[PET-OMAD-S (machine-learned potential)] Br2Cl2CuInTl (Cmcm, #63) (remark: doubtful: the cell and its end members may not have kept one structure): energy of mixing from Tl2CuCl2Br2 and In2CuCl2Br2 in the I4/mmm structure = -2.006 meV/atom